Simulation summary

Q: What does rVV10 give for the (001) surface of PbPo [Fm-3m] (9.9 Å film) (remark: doubtful: it includes the strain energy of another functional's geometry)?
A: The surface energy is 0.37 J/m².